Calculated properties

ωB97X-D3(BJ) run on gaseous Pd(CO)4, name: tetracarbonylpalladium finished: distance from central Pd to ligand C = 2.026 Å, smallest ∠(C–Pd–C) = 109 degrees, largest carbon–palladium–carbon bond angle = 110 degrees
ωB97X-D3(BJ) run on gaseous PdMe2⁺, doublet, cation of: dimethylpalladium finished: distance from central Pd to ligand C = 1.999 Å, C–Pd–C valence angle = 91 degrees